Computed values

Q: What does r2SCAN give for Y7Ga2Te2 in Imm2?
A: The states at the Fermi level per eV per atom of its element (Y 4d) is 0.60, the states at the Fermi level per eV per atom of its element (Ga 4s) is 0.014, the states at the Fermi level per eV per atom of its element (Ga 4p) is 0.20, the states at the Fermi level per eV per atom of its element (Te 5s) is 0.005 and the states at the Fermi level per eV per atom of its element (Te 5p) is 0.046.